Calculated properties

crystal; symmetry; theory; cell volume per atom [Å³/atom]
Rb2K2ZnP2 (rubidium potassium zinc phosphide); R-3m; PET-OMat-S (machine-learned potential); 37.2